Simulation summary

With PET-MAD-S 1.6 (machine-learned potential), we obtain for orthorhombic intermetallic Ti$_3$Ru in Immm (remark: without LO-TO splitting) a highest-frequency Γ mode without LO–TO splitting of 278 cm^-1.

With MACE-MPA-0 (machine-learned potential), we obtain for trigonal barium titanium zirconium oxide (Ba$_3$TiZr$_2$O$_9$) in P-3m1 (remark: without LO-TO splitting) a highest-frequency Γ mode without LO–TO splitting of 749 cm^-1.

Calculations on tetragonal intermetallic Co$_2$MnAl in P4/mmm with SevenNet-0 (machine-learned potential) (remark: without LO-TO splitting) yield a highest-frequency Γ mode without LO–TO splitting of 305 cm^-1.

Calculations on K2NiF4-type Ca2SiO4 in I4/mmm (-1% biaxial strain in the (100) plane) with BEEF-vdW (remark: without LO-TO splitting) yield a highest-frequency Γ mode without LO–TO splitting of 716 cm^-1.